First-principles data

clean Al(100) surface after uptake of 3.1 Br atoms/nm², removal of one surface atom as AlBr(g), 1.27 nm² cell
functional: rev-vdW-DF2//r2SCAN+rVV10
remark: not checked against measurements; a rebuilt layer, which a real surface needn't reach; an upper bound
energy required for removal at the least strongly held site found, any ligands being taken from the surface: 1.84 eV

AlAs(110), otherwise clean, reaction Cl* + H* → HCl(g) (recombinative desorption) at two bonded surface atoms (Al-Cl and As-H), 1.36 nm² cell
functional: r2SCAN+rVV10
ΔZPE of the activation barrier: -0.11 eV
ZPE change from reactants to separated products: -0.06 eV

fluorinated monoclinic HfO2(-111) surface with 18.3 F atoms per nm², one impact of a neutral 25 eV Ar atom, incident at 30° from the normal, on a line that passes 1.02 Å from F 1.2 Å above the top and 1.97 Å from F 1.0 Å above the top, slab at 0 K, depths below the host's highest atom, negative above it
functional: r2SCAN molecular dynamics
remark: the total energy wasn't well conserved; one trajectory, not a mean
kinetic energy of the impinging particle at a simulation time of 1.2 fs: 25.01 eV
kinetic energy of the impinging particle at a simulation time of 7.1 fs: 25.00 eV
kinetic energy of the impinging particle at a simulation time of 13 fs: 24.85 eV
kinetic energy of the impinging particle at a simulation time of 18.9 fs: 23.73 eV
kinetic energy of the impinging particle at a simulation time of 25 fs: 18.54 eV
kinetic energy of the impinging particle at a simulation time of 27.5 fs: 15.48 eV

rock-salt MgO, pair made of Li at the Mg position and an O vacancy, charge +1, atom: Li with 5 O at 1.92 to 2.15 Å, part of the defect
functional: r2SCAN ΔSCF
remark: such values missed their lab check, which had only other elements
Li 1s XPS chemical shift vs. Li on the Mg site (q = -1): 0.92 eV
initial-state term of ΔEB(Li 1s) (reference: Li on the Mg site, defect charge -1): 0.97 eV
core-hole screening contribution to the Li 1s binding-energy shift with respect to substitutional Li_Mg with charge -1: -0.05 eV

bare Ru(0001), band of the skeletal bend at C bonded to O and W (mixed with the skeletal bend at C bonded to O, two Ru and W; skeletal bend at W bonded to five C and four Ru; the lower in wavenumber of 2 such; 2 modes per cell) at the reacting site before the step W(CO)5* → W(CO)4* + CO* (earlier: W(CO)6 dissociates at its bond to CO), 1.0 nm² cell
functional: r2SCAN+rVV10
remark: not checked against measurements
out-of-plane IR intensity per cell: 0.5 km/mol

nitrided SiO2 on Si0.75Ge0.25(110) strained to the Si lattice constant, O atom (bonded to 2 Si at 1.61 to 1.64 Å with an angle of 159°; 3.1 Å from the defect's centre; 0.7 Å into the amorphous SiO2 from the interface) at a Si dangling bond (backed by two Si and one Ge) (charge 0; spin moment 1 μB; 0.7 Å into the Si0.75Ge0.25 from the interface) in a stack
functional: PBEsol ΔSCF on HSE06 geometries
remark: atoms' shifts narrowly missed their lab check; one small model of the interface; the mean of any spin-split line
core-level shift (CLS) of O 1s from its mean binding energy inside the pristine (defect-free) amorphous SiO2: -0.96 eV

a 5-atom Fe cluster on bare β-Si3N4(0001), lowest form found, unreacted with the surface
functional: rev-vdW-DF2
remark: the same calculation in r2SCAN+rVV10 missed its lab check; an atom lies within the surface; the surface is metastable, as it has a lower form
dissociation energy for loss of one atom as an isolated adatom: -0.94 eV

amorphous oxide with a metal composition of In:Ga:Zn = 2:1:3, In atom (with a share of the trapped electrons; neighbours O at 2.16, 2.18, 2.23 and 2.39 Å; nearest metal Zn at 2.67 Å; 2.56 Å from the defect) at an O vacancy holding one H (charge -1; as H on metal; the missing O was bonded to 3 In; nearest metals In at 2.1 Å, In at 2.6 Å, In at 2.6 Å, Ga at 2.6 Å and Ga at 3.1 Å)
functional: DFT (r2SCAN)
remark: not checked against measurements; a learned potential made the glass; the structure isn't a minimum in HSE06; it may ionize in a larger cell; metals trap two of the electrons, and in HSE06 such forms are almost never as stable as charge +1; without the cell's charged background, about 0.2 eV higher per unit of positive charge; with the core hole its sign may differ
initial-state chemical shift of the In 1s binding energy from its mean in the defect-free film: -0.19 eV
initial-state ΔBE(In 1s) vs. the same atom without the defect: -0.01 eV

clean (2 × 1) Si(001) surface, band of the twist of BH2 bonded to Si and Sn (mixed with the bend of SiH bonded to B, two Si and Sn; one mode per cell) at the reacting site after the step BH3(g) → BH2* + H* (at the two atoms of one dimer (bare Si and bare Sn)), 2.4 nm² cell
functional: r2SCAN+rVV10
remark: the product may have lower forms
harmonic vibrational frequency: 659 cm^-1
harmonic frequency ω of the deuterated analog (D for H): 494 cm^-1

pre-reactive complex for the oxidative addition reaction Pt(CH3)2(CO) + HBr → PtH(CH3)2Br(CO) in the gas phase, singlet
functional: ωB97M-V//ωB97X-D3(BJ)
remark: not checked against measurements
H − H(separated reactants) at 298 K: -48.7 kJ/mol

GaMe3 adsorbed on α-cristobalite SiO2(101) with 4.9 NH2 per nm², coverage 0.61 per nm², intact
functional: ωB97M-V//r2SCAN+rVV10
remark: not checked against measurements; the surface is metastable, as it has a lower form
adsorbate binding energy Eb (more negative = stronger binding): -1.11 eV

cubic RuSi (Pm-3m, #221), in compression along [110], other stresses relaxed
functional: DFT (r2SCAN)
remark: run without spin, though a magnetic state lies lower at the highest stress; past the first instability in r2SCAN
smallest ruthenium–ruthenium separation at maximum stress between atoms that were neighbours at zero strain: 2.83 Å
d_max(Ru–Ru) at peak stress over the neighbour pairs of the undeformed lattice: 3.10 Å
smallest silicon–silicon separation at maximum stress between atoms that were neighbours at zero strain: 2.83 Å
d_max(Si–Si) at peak stress over the neighbour pairs of the undeformed lattice: 3.10 Å
smallest ruthenium–silicon separation at maximum stress between atoms that were neighbours at zero strain: 2.37 Å
length of the longest original Ru–Si bond at the stress maximum: 2.68 Å

a single Sb adatom on bare CoSi2(111), ending in a Si-Co-Si trilayer
functional: transition-state theory on rev-vdW-DF2 with r2SCAN+rVV10's prefactor
remark: the same calculation in r2SCAN+rVV10 missed its lab check on barriers
adatom hop rate per path along the easy diffusion direction at 25 °C: 1000 s⁻¹
adatom hop rate per path along the easy diffusion direction at 100 °C: 74000 s⁻¹
adatom hop rate per path along the easy diffusion direction at 250 °C: 1e+07 s⁻¹
adatom hop rate per path along the easy diffusion direction at 400 °C: 1.5e+08 s⁻¹

BP (F-43m), P on B's site at the P core of the 30° Shockley partial, Burgers vector 1/6⟨112⟩, line along ⟨110⟩, glide plane (111), core structure: glide set, with its core atoms paired along the line, one defect per 12.8 Å of line
functional: DFT (r2SCAN)
remark: this method missed its lab check in Si
defect–dislocation interaction energy, attraction counted as positive, Fermi energy 0.15 eV above the valence band edge: 0.22 eV
defect–dislocation interaction energy, attraction counted as positive, Fermi energy 1.15 eV above the valence band edge: 1.56 eV

tetragonal CuAl2 (I4/mcm, #140), substitutional-interstitial Mn-O pair (Mn on the Cu site), θ phase structure, 96-site supercell, 3.12 Å apart, sharing 2 host neighbours, O beside 4 Al
functional: RPBE on rescaled r2SCAN geometries
remark: not checked against measurements; the functionals find different magnetic states
pair binding energy (positive when binding is favorable): -0.053 eV

melt-quenched amorphous InGaZnO4 (quench rate 270 K/ps), O atom (bonded to 2 In and 2 Zn; 3.71 Å from the defect) at an O vacancy with one H 3.0 Å away (charge -1; as H on metal; the missing O was bonded to 1 In, 1 Ga and 1 Zn; the metals nearest to the vacant site are Zn at 1.6 Å, In at 2.0 Å, Ga at 2.5 Å, Zn at 3.1 Å and Zn at 3.5 Å)
functional: DFT (r2SCAN)
remark: not checked against measurements; a learned potential made the glass; it may ionize in a larger cell; metals trap two of the electrons, and in HSE06 such forms are almost never as stable as charge +1; includes a lasting rearrangement of the glass; without the cell's charged background, about 0.2 eV higher per unit of positive charge; with the core hole its sign may differ
initial-state chemical shift of the O 1s binding energy from its mean in the defect-free film: 0.51 eV
initial-state ΔBE(O 1s) vs. the same atom without the defect: 0.00 eV